Task: estimate the one-shot HSE06 on r2SCAN+rVV10 orbitals and geometries result for an unsupported (100) nanosheet comprising 8 cationic layers of t-ZrO2 (P42/nmc) (indexed on a 3.6 × 3.6 × 5.2 Å cell, with 1 × (O replaced by NH) on each face per 37 Å² cell) (remark: not checked against measurements; it may have no barrier to the lower form; rough, as the bare film leaves this phase; only metastable).
Answer: energy change from the bare film (per O replaced by NH, taking up NH3 and giving off H2O, negative if favorable) 1.647 eV

Q: What does LDA on r2SCAN+rVV10 geometries give for a slab model of the orthorhombic Pca21 Hf0.5Zr0.5O2 (001) surface (free-standing, 2 cation layers) (polar axis c, Hf and Zr in alternate planes, with 2 × (O replaced by 2 F) on each face per 26 Å² cell, faces named by its polarization as cut) (remark: not checked against measurements; the film left that phase as it relaxed, and what it became depends on the search; rough, as the bare film leaves this phase)?
A: The energy change from the bare film (per O replaced by 2 F, taking up HF and giving off H2O, negative if favorable) is -2.567 eV.

Task: estimate the r2SCAN+rVV10 result for a (0001) slab in vacuum with 4 cation layers cleaved from bulk wurtzite ZnO (space group P6_3mc) (2×2 cell, with 2 × (OH⁻ added on the positive face and H⁺ added on the negative face) per 36 Å² cell) (remark: not checked against measurements; rough, as the bare film leaves this phase).
Answer: energy change from the bare film (per pair of charges put on the faces, taking up H2O, negative if favorable) -1.796 eV

Task: estimate the LDA on r2SCAN+rVV10 geometries result for a slab model of the orthorhombic Pca21 HfO2 (001) surface (free-standing, 8 cation layers) (polar axis c, with 2 H2O taken up on each face and 1 × (H⁺ taken off on the positive face and H⁺ added on the negative face) per 26 Å² cell) (remark: not checked against measurements; rough, as the bare film leaves this phase).
Answer: energy change from the bare film (per cell, taking up H2O, negative if favorable) -7.788 eV

Q: What does r2SCAN on r2SCAN+rVV10 geometries give for a free-standing (0001) film of 3 cation layers cut from wurtzite (P63mc) GaN (2×2 cell, with 1 × (N³⁻ added on the positive face and N³⁻ taken off on the negative face) per 35 Å² cell) (remark: not checked against measurements; unsure, as the film's gap is nearly or fully closed in r2SCAN+rVV10; rough, as the bare film leaves this phase)?
A: The energy change from the bare film (per pair of charges put on the faces, negative if favorable) is 3.708 eV.